Computed values

crystal  symmetry  case  theory  remark  result
MnNi2Zn(110) surface  Fm-3m  4.0 Å thick film  HSE06  doubtful  spin polarisation in the vicinity of the Fermi level -5.11 %
FeCu8  I4/mmm  (100) surface, 7.6 Å film  r2SCAN  not the ground state; doubtful  spin polarisation in the vicinity of the Fermi level -30.29 %
pyrochlore Ca2Ru2O7  -  Ru-site Re (ReRu), on 1 of 8 sublattice sites  PBEsol  -  spin polarisation in the vicinity of the Fermi level -1.71 %
ErPt2 Laves phase  -  Er-site Zr (ZrEr), on 1 of 8 sublattice sites  OFR2  not the ground state  spin polarisation in the vicinity of the Fermi level -61.89 %; max. atomic spin moment ms 2.610 μB
Fe4Co3PtNi2(110) surface  P4mm  6.0 Å thick film  HSE06  doubtful  spin polarisation in the vicinity of the Fermi level -31.78 %
Sr2NiZn2P3  P63/mmc  Sr-site Zr (ZrSr), on 1 of 12 sublattice sites  r2SCAN+rVV10  doubtful  spin polarisation in the vicinity of the Fermi level -10.71 %; net magnetic moment of the simulation cell (spin only) 0.606 μB; max. atomic spin moment ms 0.168 μB
Fe3Ge  Pm-3m  -  PBEsol  doubtful  spin polarisation in the vicinity of the Fermi level -54.29 %
Mg2ZrNi9  R-3m  Ta substituting for Zr, 1 in 4  r2SCAN  doubtful  spin polarisation in the vicinity of the Fermi level -27.91 %; net magnetic moment of the simulation cell (spin only) 9.407 μB; max. atomic spin moment ms 0.334 μB
Ca5Ir3O12  P-62m  Mn substituting for Ir, 1 in 6  TM  -  spin polarisation in the vicinity of the Fermi level 14.41 %; net magnetic moment of the simulation cell (spin only) 1.037 μB; max. atomic spin moment ms 2.780 μB
Sr2FeNiO6  Fm-3m  -  WC  doubtful  spin polarisation in the vicinity of the Fermi level -40.06 %
EuLaI4  C2/c  Eu-site Ti (TiEu), on 1 of 4 sublattice sites  HSE06  -  spin polarisation in the vicinity of the Fermi level 37.26 %; net magnetic moment of the simulation cell (spin only) 23.67 μB; max. atomic spin moment ms 6.986 μB
Ti4CoZn3  P4/mmm  neutral Co-on-Zn antisite (next to 8 Ti and 6 Zn), 32-atom cell  r2SCAN  doubtful  spin polarisation in the vicinity of the Fermi level 36.37 %
Mn3Fe4  R3m  Fe-site Ru (RuFe) (site 1 of 4), 6.25% Ru doping  PBEsol  not the ground state; doubtful  spin polarisation in the vicinity of the Fermi level -2.58 %; net magnetic moment of the simulation cell (spin only) 6.625 μB; max. atomic spin moment ms 1.790 μB
VSnS4  Pmn21  sheet, N = 2 layers  BEEF-vdW  -  spin polarisation in the vicinity of the Fermi level 84.84 %; max. atomic spin moment ms 1.046 μB
VNi  Pmma  -  r2SCAN  -  spin polarisation in the vicinity of the Fermi level 2.73 %; max. atomic spin moment ms 0.511 μB
Co3NiCu2(11-20) surface  P-6m2  3.7 Å thick film  PBEsol  doubtful  spin polarisation in the vicinity of the Fermi level -62.62 %